When triclinic Sr8In3 [P-1, No. 2] is calculated with r²SCAN, the In 5s electron count per atom (filled states) is 1.6, the In 5s-band center vs. EF (occupied states) is -5.10 eV, the In 5p electron count per atom (filled states) is 3.8 and the In 5p-band center vs. EF (occupied states) is -0.97 eV.

We ran r²SCAN on InNbS2 [P-6m2] and found that its electronic DOS at the Fermi energy is 0.38 per eV per atom.

We ran r²SCAN on hexagonal Y3Mg3Pt2Ga [P-62m, No. 189] and found that its Y 4d electron count per atom (filled states) is 2.2, its Y 4d-band center vs. EF (occupied states) is -2.21 eV, its Pt 5d electron count per atom (filled states) is 9.1, its Pt 5d-band center vs. EF (occupied states) is -3.40 eV, its Ga 4s electron count per atom (filled states) is 1.5 and its Ga 4s-band center vs. EF (occupied states) is -6.60 eV.

When orthorhombic K2MgO2 [Ibam, No. 72] is calculated with r²SCAN + SOC, the energy separation of the spin-split valence bands is 0.00 meV, the valence-band linear Rashba/Dresselhaus spin-splitting coefficient is 0.00 eV Å, the conduction-band spin splitting is 0.00 meV and the CB spin-splitting coefficient α is 0.00 eV Å.